{"formula": "monolayer H-WSTe (S-W-Te from bottom to top) on monolayer MoSe₂ with AbA BaB stacking", "case": "anion positions in capital letters, lowest plane first, strained to remove the lattice mismatch", "xc": "rev-vdW-DF2 with spin-orbit coupling", "remark": "not checked against measurements", "valence band maximum relative to the vacuum above (at Γ) [eV]": -3.898, "share of the valence band maximum on layer 1 from the bottom [%]": 53, "share of the valence band maximum on layer 2 from the bottom [%]": 47, "conduction band minimum relative to the vacuum above (at 0.56 of the way from Γ to K) [eV]": -3.354, "share of the conduction band minimum on layer 1 from the bottom [%]": 6, "share of the conduction band minimum on layer 2 from the bottom [%]": 94}
{"formula": "a 5-layer stack of WS2 in AbA CaC BcB AbA BaB stacking", "case": "sites lettered from the bottom, anions in capitals", "xc": "rev-vdW-DF2 with spin-orbit coupling", "remark": "not checked against measurements", "valence band maximum relative to the vacuum above (at Γ) [eV]": -5.266, "share of the valence band maximum on layer 1 from the bottom [%]": 17, "share of the valence band maximum on layer 2 from the bottom [%]": 45, "share of the valence band maximum on layer 3 from the bottom [%]": 29, "share of the valence band maximum on layer 4 from the bottom [%]": 8, "share of the valence band maximum on layer 5 from the bottom [%]": 1}